DFT results

Calculations on BaBi<sub>2</sub>OSe<sub>4</sub>Sr (space group P2<sub>1</sub>/m, no. 11) with DFT-r2SCAN yield a magnetic moment of 0.00 μB per atom.

With DFT-r2SCAN, we obtain for aluminum orthoborate (space group Pbcn, no. 60) a magnetic moment of 0.00 μB per atom.

With DFT-r2SCAN, we obtain for Al<sub>15</sub>Cu<sub>4</sub>GaLa<sub>5</sub> (space group I4, no. 79) a magnetic moment of 0.00 μB per atom.

With DFT-HSE06, we obtain for MgZnSe2 (space group R3m) a magnetic moment of 0.00 μB per atom.

With r²SCAN+U, we obtain for Co3AuO6 (space group P21/c) a magnetic moment of 0.40 μB per atom.

Calculations on InMg<sub>3</sub>Sr (space group P6<sub>3</sub>mc, no. 186) with DFT-r2SCAN yield a magnetic moment of 0.00 μB per atom.

With rev-vdW-DF2, we obtain for Si8C3F22 (space group C2) a magnetic moment of 0.00 μB per atom.

Calculations on B<sub>4</sub>Ba<sub>3</sub>F<sub>22</sub>Si (space group P1, no. 1) with DFT-r2SCAN yield a magnetic moment of 0.00 μB per atom.

With HSEsol, we obtain for Be<sub>4</sub>Ge<sub>5</sub>Sb<sub>6</sub>Te (space group F-43m, no. 216) a magnetic moment of 0.00 μB per atom.

Calculations on BaBi<sub>2</sub>OY<sub>2</sub> (space group P4/mmm, no. 123) with r²SCAN+rVV10 yield a magnetic moment of 0.00 μB per atom.

Calculations on NbNi3Se5 (space group P21/m) with r²SCAN+rVV10 yield a magnetic moment of 0.00 μB per atom.

Calculations on Cd3TeO6 (space group R-3) with r²SCAN+rVV10 yield a magnetic moment of 0.00 μB per atom.

Calculations on BaLa<sub>2</sub>MnO<sub>6</sub> (space group Immm, no. 71) with r²SCAN+U yield a magnetic moment of 0.00 μB per atom.

Calculations on TiV<sub>4</sub>W<sub>3</sub> (space group P-4m2, no. 115) with DFT (LDA) yield a magnetic moment of 0.00 μB per atom.

Calculations on Ba2Sr4PbBiON (space group Pmmm) with r²SCAN+rVV10 yield a magnetic moment of 0.00 μB per atom.

Calculations on CaCuMgSe<sub>4</sub>V (space group P1, no. 1) with DFT-r2SCAN (remark: the magnetic order is undecided) yield a magnetic moment of 0.10 μB per atom.

Calculations on Cu2FeAlO5 (space group Cc) with r²SCAN+U yield a magnetic moment of 0.00 μB per atom.

With DFT-r2SCAN, we obtain for Rh<sub>2</sub>Se<sub>4</sub>Sr (space group P-6, no. 174) a magnetic moment of 0.00 μB per atom.

With DFT-r2SCAN, we obtain for beryllium metaphosphate (space group I-42d, no. 122) a magnetic moment of 0.00 μB per atom.

With DFT-r2SCAN, we obtain for N<sub>7</sub>Ti<sub>4</sub>V<sub>4</sub> (space group I4/mmm, no. 139) a magnetic moment of 0.00 μB per atom.

With DFT-r2SCAN, we obtain for BaSe<sub>5</sub>Ti<sub>2</sub> (space group P-1, no. 2) a magnetic moment of 0.00 μB per atom.

With DFT-PBEsol, we obtain for CoNbPd<sub>4</sub> (space group Amm2, no. 38) a magnetic moment of 0.00 μB per atom.

With r²SCAN+rVV10, we obtain for CoGeMo<sub>2</sub>Se<sub>6</sub> (space group Pm, no. 6) a magnetic moment of 0.00 μB per atom.

With r²SCAN+rVV10, we obtain for AuCuGeSe<sub>3</sub> (space group Pna2<sub>1</sub>, no. 33) a magnetic moment of 0.00 μB per atom.